Calculated properties

When 1L ZrSe₂ contacted by TiSe₂ is calculated with r2SCAN+rVV10 with HSE06 band edges (remark: this method failed a lab check: a barrier's change between two contacts, against spectra), the n-type Schottky barrier is 0.52 eV and the p-type Schottky barrier is 0.523 eV. When P-62m Pd₂Ge(10-10) deposited on R-3m SrZrN₂(10-14) is calculated with r2SCAN+rVV10 with HSE06 band edges (remark: this method failed a lab check: a barrier's change between two metals on one substrate), the n-type Schottky barrier is -0.08 eV and the p-type Schottky barrier is 1.23 eV. When TaPt₂ in contact with GaN(000-1) is calculated with r2SCAN with HSE06 band edges (remark: this method failed its lab check), the n-type Schottky barrier is 1.47 eV and the p-type Schottky barrier is 1.68 eV. When Cu(111) on top of AlN(11−20) is calculated with r2SCAN+rVV10 with HSE06 band edges, the n-type Schottky barrier is 2.99 eV. We ran r2SCAN with HSE06 band edges on PdCu on 3C-SiC(110) (remark: this method failed its lab check) and found that its n-type Schottky barrier is 0.56 eV and its p-type Schottky barrier is 1.66 eV. We ran r2SCAN+rVV10 with HSE06 band edges on Ir(001) on top of YVO₄(100) and found that its n-type Schottky barrier is 0.81 eV. When Ta₃Au in contact with ZnO(10-10) is calculated with r2SCAN with HSE06 band edges (remark: this method failed its lab check), the n-type Schottky barrier is -0.28 eV and the p-type Schottky barrier is 2.78 eV. When hydrogen interstitial at the TiN(111)/GaN(10-10) interface (3.03×10¹⁴ per cm²) is calculated with DFT (r2SCAN) (remark: a lone dopant may differ; an idealized interface; this method failed its lab check on Si and Ge), the Φ_Bn is 0.56 eV and the SBH for holes is 1.79 eV. When Mg on GaSb(110) is calculated with r2SCAN with HSE06 band edges (remark: this method failed a lab check: a barrier's change between two contacts on one III–V crystal; this method failed a lab check: a barrier's change between two nitrides or other such compounds on Si or Ge), the n-type Schottky barrier is 0.34 eV and the p-type Schottky barrier is 0.20 eV. As measured, Mg on GaSb has a Schottky barrier for electrons of 0.3 eV (300 K, n-type, highest reported value). When Ag in contact with InP(001) is calculated with r2SCAN with HSE06 band edges (remark: this method failed a lab check: a barrier's change between two contacts on one III–V crystal; this method failed a lab check: a barrier's change between two nitrides or other such compounds on Si or Ge), the n-type Schottky barrier is 0.38 eV and the p-type Schottky barrier is 0.96 eV. Measurements on Ag on InP find a Schottky barrier for electrons of 0.54 eV (single crystal, (110) face, n-type, clean UHV-cleaved surface, I-V) and a Schottky barrier for holes of 0.86 eV ((100) face, 300 K, p-type, chemically etched surface, C-V). We ran r2SCAN with HSE06 band edges on NiAs in contact with CdSe(10-10) (remark: this method failed a lab check: a barrier's change between two contacts on one III–V crystal; this method failed a lab check: a barrier's change between two nitrides or other such compounds on Si or Ge) and found that its n-type Schottky barrier is 0.25 eV and its p-type Schottky barrier is 1.16 eV. We ran r2SCAN with HSE06 band edges on Yb₃Si₅ in contact with SiGe(110) and found that its n-type Schottky barrier is 0.59 eV and its p-type Schottky barrier is 0.45 eV. When Cr(110) on top of baddeleyite-structured HfO₂(001) is calculated with r2SCAN+rVV10 with HSE06 band edges, the n-type Schottky barrier is 1.55 eV. We ran r2SCAN with hybrid band edges on amorphous La0.7Be0.3O1.35 on 4H-SiC (remark: a learned potential made the glass; this method failed a lab check: barrier for electrons) and found that its conduction band offset (CBO, La₀.₇Be₀.₃O₁.₃₅ minus 4H-SiC) is 0.758 eV. We ran r2SCAN+rVV10 with HSE06 band edges on Fm-3m HfN(100) deposited on I4/mmm Th₂N₂Te(101) (remark: this method failed a lab check: a barrier's change between two metals on one substrate) and found that its n-type Schottky barrier is 0.32 eV and its p-type Schottky barrier is 1.73 eV. When amorphous Be0.5Si0.5O1.29N0.14 on Si is calculated with r2SCAN with hybrid band edges (remark: a learned potential made the glass; this method failed its lab check), the conduction band offset (CBO, Be₀.₅Si₀.₅O₁.₂₉N₀.₁₄ minus Si) is 2.54 eV and the valence band offset (VBO, barrier for holes from Si into Be₀.₅Si₀.₅O₁.₂₉N₀.₁₄) is 4.624 eV. When Pm-3m ThTe(110) on R3m InGaZnO4(11-20) is calculated with r2SCAN+rVV10 with HSE06 band edges (remark: this method failed a lab check: a barrier's change between two metals on one substrate), the n-type Schottky barrier is -0.20 eV and the p-type Schottky barrier is 3.19 eV. When HfSn on AlN(0001) is calculated with r2SCAN with HSE06 band edges (remark: this method failed its lab check), the n-type Schottky barrier is 2.07 eV and the p-type Schottky barrier is 3.54 eV. When Pt in place of Co at the interface of CoSi2(001) on Si(001), with half a plane of Co (1.69×10¹⁴ per cm²) is calculated with hybrid DFT (HSE06) (remark: an idealized interface; the same calculation in r2SCAN failed its lab check), the Φ_Bn is 0.66 eV and the SBH for holes is 0.50 eV. We ran r2SCAN with hybrid band edges on amorphous Ti0.9Mg0.1O1.9 on GaN (remark: a learned potential made the glass; this method failed a lab check: barrier for electrons) and found that its conduction band offset (CBO, Ti₀.₉Mg₀.₁O₁.₉ minus GaN) is 0.594 eV. When Na(110) on Sc2O3(110) (bixbyite structure) is calculated with r2SCAN+rVV10 with HSE06 band edges, the n-type Schottky barrier is 1.26 eV. When V₃Rh in contact with AlGaN₂(0001) is calculated with r2SCAN with HSE06 band edges (remark: this method failed its lab check), the n-type Schottky barrier is 0.79 eV and the p-type Schottky barrier is 3.39 eV. When Fm-3m YSe(100) deposited on Fm-3m LaP(100) is calculated with r2SCAN+rVV10 with HSE06 band edges (remark: this method failed a lab check: a barrier's change between two metals on one substrate), the n-type Schottky barrier is -0.44 eV and the p-type Schottky barrier is 0.52 eV. When PdCu₃ in contact with c-BN(001) is calculated with r2SCAN with HSE06 band edges (remark: this method failed its lab check), the n-type Schottky barrier is 3.82 eV and the p-type Schottky barrier is 1.96 eV. We ran r2SCAN+rVV10 with HSE06 band edges on 1L WSSe (S side down) contacted by In(001) (remark: this method failed a lab check: a barrier's change between two contacts, against spectra) and found that its n-type Schottky barrier is 0.37 eV and its p-type Schottky barrier is 1.56 eV. When Zr substituting for Ti at the interface between C49-TiSi₂(010) and Si₀.₅Ge₀.₅(001) (1.62×10¹⁴ per cm²) is calculated with hybrid DFT (HSE06) (remark: an idealized interface; the same calculation in r2SCAN failed its lab check), the Φ_Bn is 0.51 eV and the SBH for holes is 0.42 eV. When TaSi₂ in contact with AlGaN₂(0001) is calculated with r2SCAN with HSE06 band edges (remark: this method failed its lab check), the n-type Schottky barrier is 1.36 eV and the p-type Schottky barrier is 2.83 eV. When Cmcm BaPd(010) deposited on R-3c ScBO₃(10-14) is calculated with r2SCAN+rVV10 with HSE06 band edges (remark: this method failed a lab check: a barrier's change between two metals on one substrate), the n-type Schottky barrier is 0.88 eV and the p-type Schottky barrier is 5.44 eV. We ran r2SCAN with HSE06 band edges on VIr on ZnO(10-10) (remark: this method failed its lab check) and found that its n-type Schottky barrier is -0.13 eV and its p-type Schottky barrier is 2.62 eV. We ran r2SCAN with HSE06 band edges on Lu in contact with H-terminated diamond(111) (remark: this method failed its lab check) and found that its n-type Schottky barrier is 4.06 eV and its p-type Schottky barrier is 1.24 eV. We ran r2SCAN with HSE06 band edges on CaSi on O-terminated diamond(111) (remark: this method failed its lab check) and found that its n-type Schottky barrier is 3.08 eV and its p-type Schottky barrier is 2.22 eV. When P4/mmm NbIr(101) deposited on R-3c AlF₃(0001) is calculated with r2SCAN+rVV10 with HSE06 band edges (remark: this method failed a lab check: a barrier's change between two metals on one substrate), the n-type Schottky barrier is 4.25 eV and the p-type Schottky barrier is 6.50 eV.